Br$_3$IK$_2$Te [Fmm2] | PET-MAD-S 1.6 (machine-learned potential) | B$_0$ 11 GPa
Ruddlesden-Popper Ba$_2$O$_4$Sn [I4/mmm], Rh-on-Sn substitution (RhSn), substitution level 1/5 | DFT (r2SCAN) | M$_{tot}$ per cell 1 μ_B | maximum site-projected spin moment 0.541 μ_B